PET-OMat-S (machine-learned potential) predicts that CaPd3ZnAl intermetallic (space group P2/m, #10) (remark: without LO-TO splitting) has a highest optical phonon frequency at Γ of 313 cm⁻¹.
vdW-DF3-opt1 predicts that Ba2ZnSeO6 (space group Fm-3m) (+2.4% biaxial strain in the (001) plane) (remark: without LO-TO splitting) has a highest optical phonon frequency at Γ of 598 cm⁻¹.
MACE-MPA-0 (machine-learned potential) gives the lanthanum carbide La3C (space group R-3m, #166) (remark: without LO-TO splitting) a highest optical phonon frequency at Γ of 227 cm⁻¹.
HSE06 gives YRhAuIn intermetallic (space group Pmmm, #47) (remark: without LO-TO splitting) a highest optical phonon frequency at Γ of 180 cm⁻¹.
PET-OMat-S (machine-learned potential) predicts that CaNiLiGa intermetallic (space group R3m, #160) (lattice parameters set to SrNiLiGa values) (remark: without LO-TO splitting) has a highest optical phonon frequency at Γ of 361 cm⁻¹.
r²SCAN+rVV10 predicts that TiGeS2Se2 (space group C2/m, #12) (lattice parameters set to SiGeS2Se2 values) (remark: without LO-TO splitting) has a highest optical phonon frequency at Γ of 391 cm⁻¹.
PET-OMAD-S (machine-learned potential) gives Cu3Ag3Al2 (space group P-62m) (remark: without LO-TO splitting) a highest optical phonon frequency at Γ of 306 cm⁻¹.
MACE-MPA-0 (machine-learned potential) predicts that TaGe2 (space group P6222) (+2.25% shear strain between [0001] and [1-100]) (remark: without LO-TO splitting) has a highest optical phonon frequency at Γ of 239 cm⁻¹.
HSE06 gives the calcium gallium oxide CaGa2O4 (space group P2_1, #4) (remark: without LO-TO splitting) a highest optical phonon frequency at Γ of 791 cm⁻¹.
HSE06 gives the silver zinc lead telluride Ag2ZnPbTe4 (space group I-42m, #121) (P = 3 GPa) (remark: without LO-TO splitting) a highest optical phonon frequency at Γ of 198 cm⁻¹.
PET-OMAD-S (machine-learned potential) gives Rb2H2S (space group I4/mmm, #139) (remark: without LO-TO splitting) a highest optical phonon frequency at Γ of 4039 cm⁻¹.
GGA-PBEsol gives Ba2SnPbO6 (space group C2/m) (-1% uniaxial strain along [100]) (remark: without LO-TO splitting) a highest optical phonon frequency at Γ of 666 cm⁻¹.